When the adsorbed product of the step O-MoOCl3* + NH3 → O-MoOCl2(NH2)* + HCl (earlier: MoOCl4 binds at O-H and loses Cl as HCl) on low-cristobalite SiO2 (101) facet terminated by single silanols at 4.9/nm² (surface concentration Γ = 0.61 nm⁻²) is calculated with r2SCAN on r2SCAN+rVV10 geometries (remark: the product may have lower forms), the ΔE_vac relative to the adsorbate-free surface is 0.16 eV.
When a Zn atom (neighbours O at 1.94, 1.94 and 1.99 Å; nearest metal Zn at 2.63 Å; 1.73 Å from the defect) at an O vacancy (charge +1; the missing O was bonded to 3 Zn; nearest metals Zn at 1.7 Å, Zn at 1.8 Å, Zn at 2.1 Å, Zn at 2.9 Å and Zn at 3.2 Å) in non-crystalline In-Zn oxide of metal composition In:Zn = 1:2 is calculated with HSE06 on r2SCAN geometries (remark: a learned potential made the glass; it may ionize in a larger cell; this form is never the stable one in HSE06), the s-like net spin within the atom's PAW radius is 0.057 electrons, the p-orbital spin population in the atom's PAW sphere is 0.056 electrons and the net spin of d character in the atom's projector augmented-wave sphere is 0.007 electrons.
We ran scalar-relativistic PBE0 on a single gas-phase pair of neutral P and Ca atoms (collision: head-on, energy: CM frame, electronic state: lowest found) (remark: not checked against measurements) and found that its distance of closest approach at 1000 eV is 0.4408 Å and its distance of closest approach at 3000 eV is 0.2824 Å.
When Sr-alloyed rock-salt MgO containing 8 Sr in place of Mg per 16 formula units (SG P1, 1 SQS cell, unstressed) is calculated with HSE06 on r2SCAN+rVV10 geometries (remark: not checked against measurements), the calculated energy band gap is 4.36 eV.
When gaseous Ga(SH)3⁻ (doublet, anion of: tris(sulfanyl)gallium) is calculated with ωB97X-D3(BJ), the Ga–S distance (center to ligand) is 2.316 Å and the θ_S-Ga-S is 107 °.
When an O atom (bonded to 1 In, 1 Ga and 1 Zn; 2.75 Å from the defect) at an O vacancy holding two H (charge 0; as two H on metals; the missing O was bonded to 2 In, 1 Ga and 1 Zn; nearest metals Ga at 1.7 Å, Zn at 2.0 Å, In at 2.2 Å, In at 2.6 Å and Zn at 3.3 Å) in InGaZnO4 (amorphous, quench rate = 3 K/ps) is calculated with r2SCAN (remark: such values missed their lab check; a learned potential made the glass), the ¹⁷O QCC (C_Q) is 5.60 MHz and the EFG asymmetry parameter η is 0.81.
When an ordered alloy with boron at a site fraction x = 1/16 on the germanium sublattice of Ge [Fd-3m] (charge-neutral Ge15B cell with F-43m symmetry, under [111] uniaxial tensile stress, remaining stresses zero) is calculated with r2SCAN (remark: not checked against measurements; earlier instabilities weren't tested), the ideal tensile strength σ_ideal at the first Cauchy stress maximum is 14.6 GPa, the engineering strain corresponding to the ideal tensile strength is 15 % and the change in ideal tensile strength relative to the pure host is 0.4 %.
We ran r2SCAN on slip on (001) with slip vector [100] in W [Pm-3n] (interplanar spacing 1.26 Å at the slip plane) (remark: not checked against measurements) and found that its unstable stacking fault energy γ_usf with relaxation only normal to the slip plane is 3643 mJ/m², its u_max/u_slip on the γ-line, with relaxation only perpendicular to the slip plane is 0.5 and its τ_max (relaxed only along the normal) is 29.97 GPa.
When the Σ43 (761)[-111] symmetric tilt grain boundary in bcc Mo is calculated with r2SCAN (remark: this method missed its lab check), the GB energy is 1.662 J m⁻² and the excess volume per unit area is 0.15 Å.
We ran B2GP-PLYP-D3(BJ)//ωB97X-D3(BJ) on the electron-induced dipolar dissociation of gaseous CCl2BrI into I⁻ and CCl2Br⁺ (remark: not checked against measurements) and found that its thermodynamic threshold (T = 0 K) is 6.63 eV.
We ran r2SCAN on substitutional Sn on the Al site at the Σ5(310)[001] symmetric tilt grain boundary of CsCl-type RuAl (solute coverage 3.55 atoms/nm²) and found that its closest Sn-Ru approach is 2.63 Å, its closest Sn-Al approach is 2.76 Å, its shortest Sn-Sn contact is 2.98 Å, its QTAIM (Bader) atomic charge of the Sn solute is 0.16 e and its extra boundary-normal displacement of the grains compared with the clean boundary (positive = expansion) is 0.21 Å.
We ran HSE06-D3(BJ)//r2SCAN+rVV10 on the reaction GaCl(g) → GaCl* (adsorption of a growth species) on β phase of the clean GaAs(001)-c(4×4) surface (1.28 nm² slab cell) (remark: not checked against measurements; includes a rearrangement of the surface) and found that its energy of the adsorbed system relative to the separated surface and adsorbate is -1.32 eV.
We ran RPBE//rev-vdW-DF2 on the reaction acac* → CH3C(CH)O* + CH3CO* on Si-terminated CoSi2(111) (acac: acetylacetonate) (remark: not checked against measurements) and found that its ΔE_rxn (species adsorbed separately) is -0.43 eV.
We ran ωB97M-V//PBE0-D3(BJ) on the gas-phase reaction PtCp2 + H2O → PtCp(OH) + CpH (remark: not checked against measurements) and found that its reaction enthalpy at 298 K is 113.3 kJ/mol, its Gibbs energy change on reaction at 298 K and 1 bar is 105 kJ/mol, its Gibbs energy change on reaction at 500 K and 1 bar is 98 kJ/mol and its Gibbs energy change on reaction at 700 K and 1 bar is 92 kJ/mol.
We ran harmonic transition-state theory on rev-vdW-DF2 on SiH2Cl2(ads) → SiHCl2(ads) + H(ads) on the Cu(111) surface (remark: this method missed its lab check on barriers) and found that its log10 k_f(200 °C) in s⁻¹ is 13.0, its log10 k_f(300 °C) in s⁻¹ is 13.1, its log10 k_f(400 °C) in s⁻¹ is 13.1, its base-10 logarithm of the per-site reverse rate constant in s⁻¹ at 300 °C and unit coverages is 9.4 and its log10 of the reactive sticking coefficient at 300 °C is -0.1.
When randomly distributed substitutional B on C sites in TaC [Fm-3m] (6% of C sites, equivalent to 2.9 per 100 total lattice sites) is calculated with LDA on PBEsol geometries, the g(E_F), electronic density of states per atom at the Fermi level is 0.31 states/(eV atom).
We ran rev-vdW-DF2 on one Li atom on a perfect, vacancy-free 1H-NbS2 ML sheet (freestanding) (initial adsorption site, periodic layer of 48 atoms per supercell) and found that its vacuum level on the atom's side minus Fermi level is 5.56 eV.
We ran r2SCAN+rVV10 on AlN with 8.33% cation-site Cr doping in the layered-hexagonal (h-BN-type) phase, layers held planar (stress-free, Al44Cr4N48 SQS supercell, one configuration) and found that its ECN(Al) is 4.7, its mean bond length at Al sites is 1.948 Å, its ECN(Cr) is 4.9, its mean bond length at Cr sites is 2.013 Å, its ECN(N) is 4.8 and its mean bond length at N sites is 1.953 Å.
We ran ωB97M-V//ωB97X-D3(BJ) on the gas-phase dissociation GaMe2(OiPr)⁺ → GaMe2 + OiPr⁺ (rearranged) (remark: not checked against measurements) and found that its E_diss at 0 K is 1.07 eV.
We ran RPBE ΔSCF on r2SCAN+rVV10 geometries on a Cl atom (bonded to 3 Co of the surface; one of 2 alike) of reacted MoOCl4 (split into Cl2MoO (on Co) and 2 × Cl (on Co)) on bare Co(0001) (coverage 1.19 per nm²) (remark: not checked against measurements; other products may be lower) and found that its BE(Cl 2p3/2) + Φ(adsorbate-free surface) − BE(Cl 2p3/2, Cl bonded to Mo in MoOCl4 gas) is -2.30 eV.
When a substrate-free HfO2 film with a thickness of 8 cation layers, cut parallel to the (011) plane of the polar Pca21 crystal (top and bottom surfaces each with 3 adsorbed HCl per 37 Å² cell, polar direction c) is calculated with one-shot HSE06 on r2SCAN+rVV10 orbitals and geometries (remark: not checked against measurements; it may have no barrier to the lower form; sensitive to the arrangement of H; only metastable; the k-mesh can miss a band edge), the ionization energy at the positive polar face is 7.57 eV, the ionization potential of the negatively polarized surface is 8.15 eV, the χ (P⁺ surface) is 3.17 eV, the electron affinity (negative polarization face) is 3.75 eV and the calculated energy band gap (counting any surface states) is 4.40 eV.
We ran ωB97M-V//ωB97X-D3(BJ) on the gas-phase dissociative electron attachment e⁻ + VO(OMe)3 → VO(OMe)2 + OCH3⁻ (remark: not checked against measurements) and found that its thermodynamic threshold (T = 0 K) is 1.94 eV.
We ran ωB97M-V//ωB97X-D3(BJ) on the SiCl2Br⁻ + F dissociation channel of isolated SiFCl2Br⁻ (remark: not checked against measurements) and found that its E_diss at 0 K is 4.26 eV.
When Mg replacing Al at the coherent twin interface with (111) twin plane in Al [Fm-3m] is calculated with r2SCAN (VASP), the net atomic charge of Mg from Bader analysis, site nearest the fault plane is 1.5 e, the minimum Mg–Al separation for the site nearest the fault plane is 2.852 Å, the distance of the Mg atom from its nominal position when occupying the site nearest the fault plane is 0.00 Å, the Bader charge on Mg in the bulk-like region far from the fault is 1.5 e, the smallest magnesium–aluminum separation well away from the fault is 2.848 Å and the distance of the Mg atom from its ideal site in the bulk-like region far from the fault is 0.00 Å.